Simulation summary

Compound  Space group  System  Theory  Electronic density of states near the Fermi level (within about 0.2 eV) [states/eV per atom]  Average v$_F$ [10⁵ m/s]
ZrPdCuTl  No. 216  on the lattice of ZrPdAuTl  LDA  0.434  4.809